Simulation summary

At the transition-state theory on r2SCAN+rVV10 level, the reaction Si-H + H2O → Si-OH + H2 of one molecule with one Si-H bond in hydrogenated amorphous SiCN with 39 atomic percent hydrogen (simulated as Si36N22C28H54) (one typical bond, r(Si–H) = 1.49 Å, CN(attacked Si) = 1 H + 1 N + 2 C, CN(leaving H) = 1 Si) (remark: not checked against measurements; the glass is a bond-switching model; no tunnelling or back reaction) shows a lg A at 25 °C (prefactor A in s⁻¹, incl. ZPVE contribution) of 13.8, a log10 of the rate constant in s⁻¹ from the pre-reaction complex at 400 °C of -3.1, a log10 of the reaction rate per bond in s⁻¹ at 400 °C, in equilibrium with the gas at 1 bar of -5.8, a lg A at 400 °C (prefactor A in s⁻¹, incl. ZPVE contribution) of 12.8, a log10 of the rate constant in s⁻¹ from the pre-reaction complex at 900 °C of 3.3 and a log10 of the reaction rate per bond in s⁻¹ at 900 °C, in equilibrium with the gas at 1 bar of -1.1. According to transition-state theory on r2SCAN+rVV10, the reaction Si-CH3 + H2S → Si-SH + CH4 of one molecule with one Si-CH3 bond in carbon-doped oxide (SiCOH) with two CH3 for every three Si (amorphous Si27C18O45H54 model) (site selected as typical, Si–C distance 1.85 Å, first shell of 3 O and 1 C for the attacked Si, 3 H and 1 Si for the leaving C, Si–C–neighbor angles 108°, 112°, 113°) (remark: not checked against measurements; the glass is a bond-switching model; no tunnelling or back reaction) has a lg A at 25 °C (prefactor A in s⁻¹, incl. ZPVE contribution) of 12.0, a log10 of the rate constant in s⁻¹ from the pre-reaction complex at 400 °C of -7.8, a log10 of the reaction rate per bond in s⁻¹ at 400 °C, in equilibrium with the gas at 1 bar of -13.0, a lg A at 400 °C (prefactor A in s⁻¹, incl. ZPVE contribution) of 11.8, a log10 of the rate constant in s⁻¹ from the pre-reaction complex at 900 °C of 0.5 and a log10 of the reaction rate per bond in s⁻¹ at 900 °C, in equilibrium with the gas at 1 bar of -5.3.